CdO (space group P4_2/mnm) by r²SCAN → distance to the next valence band 0.11 eV
RhRbS2 (space group R-3m) by r²SCAN → distance to the next valence band 0.46 eV
InCd2LiS4 (space group I-42m) by r²SCAN → distance to the next valence band 0.00 eV
SrZnOS (space group Pnma) by r²SCAN → distance to the next valence band 0.00 eV
C16H12BF4FeNO2 (space group P-1) by r2SCAN+rVV10 → distance to the next valence band 0.11 eV
RbScAsO4F (space group Pna2_1) by r²SCAN → distance to the next valence band 0.00 eV
MgNa2SiSe4 (space group I-4) by r2SCAN+rVV10 → distance to the next valence band 0.00 eV
Na2In2TeS3 (space group C2) by r2SCAN+rVV10 → distance to the next valence band 0.30 eV
monoclinic YO2H by r²SCAN → distance to the next valence band 0.36 eV
In3ScF6 (space group I4/m) by r²SCAN → distance to the next valence band 0.98 eV
NbLi2O2N (space group C2/c) by r²SCAN → distance to the next valence band 0.45 eV
KTlHgF6 (space group P312) by r²SCAN → distance to the next valence band 0.00 eV
C21H15NS (space group P-1) by r2SCAN+rVV10 → distance to the next valence band 0.00 eV
Cd2PbF8 (space group I-42m) by r²SCAN → distance to the next valence band 0.04 eV
Ta4TiBa3O15 (space group Pc) by r²SCAN → distance to the next valence band 0.00 eV
AlScF6 (space group Fm-3m) by r²SCAN → distance to the next valence band 0.00 eV